Computed values

crystal & space group & system & method & remark & result \\
\hline
tetragonal Cd₂SPo & I4̄2d & - & HSE06 & - & theoretical electronic band gap 0.7 eV \\
MgSc2Pd3 & P4/mmm & +3.6% uniaxial strain along [110] & AM05 & doubtful & mean density of states in a window of roughly ±0.2 eV centred on EF 0.508 states/eV per atom \\